DFT results

[optB88-vdW//rev-vdW-DF2] dissociation of adsorbed Ir(CH2CHCH2)(CO)3 into adsorbed Ir(CH2CCH2)(CO)3 and H on CH2CHCH2-precovered Ir(111) (3.1 CH2CHCH2 per nm²), A = 1.61 nm² (remark: the same calculation in rev-vdW-DF2 missed its lab check on clean surfaces' barriers; the barrier may be far too high, as the path may not begin at the reactant's lowest pose): TS energy vs. gas-phase reactant = -2.33 eV, coverage-induced shift of the transition-state energy from its clean-surface value, both relative to the gas phase = 0.95 eV
[RPBE on r2SCAN geometries] TaB2 (P6/mmm), K_Ta (remark: not checked against measurements): dissolution energy of K with elemental bulk K and Ta as reference states = 4.73 eV
[rev-vdW-DF2] the reaction HCOOH* → COOH* + H* on Mo(110) precovered with 1.7 C6H6 per nm², 1.75 nm² cell (remark: the barrier may be too high, as the path starts above the reactants' lowest state): C-H bond length in the transition state (breaking bond) = 1.42 angstrom, modulus of the imaginary harmonic frequency of the transition structure on a rigid slab = 528 cm⁻¹, net charge on the adsorbate at the saddle point (Bader partitioning) = -1.03 e, ΔZPE‡ (forward) = -0.14 eV
[r2SCAN-D4//ωB97X-D3(BJ)] the gas-phase dissociative electron attachment e⁻ + Y(NH2)(NEtMe)2 → Y(NH2)(NEtMe) + NEtMe⁻ (remark: not checked against measurements): minimum energy thermochemically required for the reaction at 0 K = 2.80 eV
[r²SCAN] zinc-blende InP (F-43m), S on P's site next to interstitial H, charge 0, C3v symmetry, local vibrational mode: the 4th highest of 4 found about its light atoms, in a phonon gap (remark: its lab check passed, but had no case like this; the structure may be metastable in r2SCAN): harmonic isotope shift for ³²S → ³⁴S at the S atom of the defect = -3.7 cm⁻¹
[RPBE on rescaled r2SCAN geometries] HfSi2 (Cmcm), freestanding (010) thin film (t = 2.43 nm), [001] transport at 300 K, 16 atomic layers, two Si-terminated surfaces with an as-cut outer Si–Hf interlayer distance of 2.10 Å (remark: not checked against measurements): width-normalized ballistic conductance = 14.1 G₀/nm, ballistic conductance per unit area = 0.445 ×10¹⁵ S/m², (G_bal/A)/(G_bal/A)_bulk = 1.04, bulk-normalized conductivity (CRTA, same τ as bulk) = 0.977
[PBE0-D3(BJ)/SMD//B3LYP-D4] the aqueous cleavage of the Si-N bond of SiF3-N(CH3)2 (a cluster model of SiCN) by water, 3 further explicit waters, in pure water, associative path (remark: this method missed its lab check): Gibbs free energy change from the separated reactants to the product complex at 25 °C = -99.1 kJ/mol
[r²SCAN] extra tin atom in organosilicate glass (SiCOH) in which every Si bears one methyl group, Fermi energy at midgap (remark: not checked against measurements; the glass is a bond-switching model; a higher charge may be more stable; no lower charge was tried): thermodynamically stable charge state = 0.00 e
[r²SCAN] amorphous 5:1:6 indium-gallium-zinc oxide, O atom (bonded to 1 In and 3 Zn; 3.81 Å from the defect) at interstitial H (charge -1; as a hydroxyl; nearest metals Zn at 2.3 Å, Zn at 2.6 Å, In at 2.7 Å, In at 2.9 Å and In at 2.9 Å) (remark: not checked against measurements; a learned potential made the glass; it may ionize in a larger cell; metals trap two of the electrons, and in HSE06 such forms are almost never as stable as charge +1; includes a lasting rearrangement of the glass; without the cell's charged background, about 0.2 eV higher per unit of positive charge; with the core hole its sign may differ): ΔE_B(O 1s, initial state) with respect to the pristine-film O average = 0.53 eV, initial-state O 1s core-level binding energy shift relative to the same atom in the defect-free structure = -0.18 eV
[r2SCAN+rVV10] SiOₓ (amorphous, x = 1.75, cell formula Si40O70), reaction Si-O + H2 → Si-H + H-O of one molecule with one Si-O bond, in the final state of the reaction at Si in 4-fold O coordination, cleaving a typical 1.62 Å bond to O that linked 2 Si at an angle of 125° (remark: the glass is a bond-switching model): q_Bader(attacked Si) = 3.14 e, AIM charge on the departing oxygen atom = -1.50 e, atoms-in-molecules (AIM) net charge of the molecule's attacking hydrogen = -0.66 e, AIM charge on the hydrogen atom being transferred = 0.68 e
[r²SCAN] amorphous 4:1:1 indium-gallium-zinc oxide, Zn atom (bonded to 5 O at 1.94 to 2.41 Å), defect-free, melt-quenched sample 5 (remark: such values missed their lab check; a learned potential made the glass): zinc-67 quadrupolar coupling C_Q = -13.6 MHz, asymmetry η_Q of the quadrupole coupling tensor = 0.87
[r²SCAN] C-type Y2O3, N_O-Si_Y, charge +4, C1 symmetry, atom: the defect's Si, with 3 O and 1 N as neighbours: maximum eigenvalue of the atom's 3×3 on-site Hessian block (all other atoms frozen) = 50.2 eV/Å², intermediate principal value of the onsite force-constant tensor Φ_ii (all other atoms clamped) = 40.8 eV/Å², self-force constant along the softest principal axis with the rest of the lattice frozen = 35.4 eV/Å²